First-principles data

crystal	space group	case	theory	result
ordered Sn₀.₂₅Si₁.₂₅Ge₀.₅C	P3m1	neutral Si_{Ge} center (3-fold site), 36-atom simulation cell	DFT (PBE)	average outward relaxation of the first-neighbor shell around the defect -0.041 Å; largest displacement of a host atom 0.050 Å
Al₄OsRu	C2/m	(110) surface plane, thickness t = 11.8 Å	DFT (PBE)	work function 4.38 eV